First-principles data

## NaBeAs (space group P4/nmm)
SevenNet-0 (machine-learned potential) results
enthalpy of formation: -0.45 eV per atom

## Zr4RuAlC2 (space group #187)
vdW-DF2 results
remark: doubtful: it includes the strain energy of another functional's geometry
enthalpy of formation: -0.61 eV per atom

## KSbBr4 (space group #12)
r2SCAN+D3(BJ) results
enthalpy of formation: -1.27 eV per atom

## titanium monotelluride (TiTe) (space group #187)
optB88-vdW results
enthalpy of formation: -0.64 eV per atom

## yttrium zirconate (Y2Zr2O7) (space group #12)
r2SCAN results
enthalpy of formation: -3.77 eV per atom
experimental value: Y2Zr2O7 (Fm-3m): formation enthalpy -985.18 kcal/mol (298 K)

## BaMgBiTaO6 (space group #216)
r2SCAN results
enthalpy of formation: -2.64 eV per atom

## CdScSbS (space group #160)
WC results
remark: doubtful: it includes the strain energy of another functional's geometry
enthalpy of formation: -0.57 eV per atom

## MnPt7 (space group #166)
LDA results
remark: doubtful: it includes the strain energy of another functional's geometry
enthalpy of formation: -0.11 eV per atom

## C8O4Te2 (space group #58)
r2SCAN+D4 results
enthalpy of formation: 0.01 eV per atom

## Zr4GaCdC2 (space group #187)
HSE06 results
remark: doubtful: it includes the strain energy of another functional's geometry
enthalpy of formation: -0.77 eV per atom

## Zr6CoSe2 (space group #189)
SevenNet-l3i5 (machine-learned potential) results
enthalpy of formation: -0.71 eV per atom

## CsKH2I4 (space group #97)
PET-MAD-S 1.6 (machine-learned potential) results
enthalpy of formation: -0.99 eV per atom

## dichromium nitride (Cr2N) (space group #141)
RPA@r2SCAN results
enthalpy of formation: -0.34 eV per atom
experimental value: Cr2N (P-31m): formation enthalpy -0.441 eV/atom (298 K)

## WPd2Pt (space group #139)
MS-B86bl results
remark: doubtful: it includes the strain energy of another functional's geometry
enthalpy of formation: -0.16 eV per atom

## BaRhPb3 (space group #107)
BEEF-vdW results
enthalpy of formation: -0.35 eV per atom

## La3Pt2CuIn3 (space group #189)
PBEsol results
enthalpy of formation: -0.81 eV per atom

## Ni5GaSi (space group #123)
r2SCAN results
enthalpy of formation: -0.33 eV per atom

## Nb8Tl (space group #139)
PET-OMAD-S (machine-learned potential) results
enthalpy of formation: 0.09 eV per atom

## SbTlF6 (space group #148)
AM05 results
enthalpy of formation: -2.12 eV per atom

## LuPt5As (space group P4/mmm)
PET-OMat-S (machine-learned potential) results
enthalpy of formation: -0.77 eV per atom

## Pd2CuSn4 (space group #166)
r2SCAN+SOC results
remark: doubtful: it includes the strain energy of another functional's geometry
enthalpy of formation: -0.27 eV per atom

## LaLu2TaO7 (space group #63)
PBEsol results
enthalpy of formation: -3.49 eV per atom

## Zr3NbMg2C2 (space group P-6m2)
r2SCAN results
enthalpy of formation: -0.51 eV per atom

## LiTiCoSn (space group #216)
r2SCAN results
enthalpy of formation: -0.39 eV per atom

## Ni2B3 (space group #194)
MS-B86bl results
enthalpy of formation: 0.06 eV per atom

## scheelite-type CaMoO4 (space group I41/a)
r2SCAN results
enthalpy of formation: -2.80 eV per atom
experimental value: formation enthalpy -369.5 kcal/mol (298 K)

## In3Ga2NSb4 (space group #44)
PET-MAD-S 1.6 (machine-learned potential) results
enthalpy of formation: 0.00 eV per atom

## Mo4GeC2As (space group #187)
r2SCAN results
enthalpy of formation: -0.09 eV per atom

## Cd5SnS5Se (space group #156)
LDA results
remark: doubtful: it includes the strain energy of another functional's geometry
enthalpy of formation: -0.57 eV per atom

## Sr2OsRhO6 (space group #148)
PBEsol results
enthalpy of formation: -1.82 eV per atom

## BaCoGa6 (space group P4/mmm)
SevenNet-0 (machine-learned potential) results
enthalpy of formation: -0.35 eV per atom

## RuPt4Ni3Si4 (space group #6)
PBEsol results
enthalpy of formation: -0.66 eV per atom